CaSn2Te4 (Cmcm, no. 63)
functional: r2SCAN+rVV10
real part of the dielectric constant at a wavelength of 633 nm: 10
imaginary part of the dielectric function at 633 nm: 17

LaZr2Zn (P4mm, no. 99)
functional: DFT-r2SCAN
real part of the dielectric constant at a wavelength of 633 nm: -9.8
imaginary part of the dielectric function at 633 nm: 22

Mn6FeRu (Cmmm, no. 65)
functional: DFT-r2SCAN
real part of the dielectric constant at a wavelength of 633 nm: 7.0
imaginary part of the dielectric function at 633 nm: 28

Ni2ZrSb (P63/mmc)
functional: DFT-r2SCAN
real part of the dielectric constant at a wavelength of 633 nm: 8.0
imaginary part of the dielectric function at 633 nm: 18

YV2Ir2 (I4/mmm, no. 139)
functional: DFT-r2SCAN
real part of the dielectric constant at a wavelength of 633 nm: 3.5
imaginary part of the dielectric function at 633 nm: 22

Sn3S4 (R-3m, no. 166)
functional: r2SCAN+rVV10
real part of the dielectric constant at a wavelength of 633 nm: 7.7
imaginary part of the dielectric function at 633 nm: 1.7

La2Rh2Pd (Immm)
functional: DFT-r2SCAN
real part of the dielectric constant at a wavelength of 633 nm: 7.6
imaginary part of the dielectric function at 633 nm: 27

SrFeCoP2 (I-4m2, no. 119)
functional: DFT-r2SCAN
real part of the dielectric constant at a wavelength of 633 nm: 0.02
imaginary part of the dielectric function at 633 nm: 15